1. BaOsRhP₂ in #119: HSEsol theoretical band gap 0.00 eV